First-principles data

When *CH₃N(CH₃)CH₂CHN(CH₃)CH₃ → *CH₃N(CH₃)CHCH₂ + *N(CH₃)₂ on the Al-terminated (100) facet of NiAl is calculated with r²SCAN+rVV10//rev-vdW-DF2 (remark: not checked against measurements), the reaction energy (each species adsorbed separately) is -1.54 eV.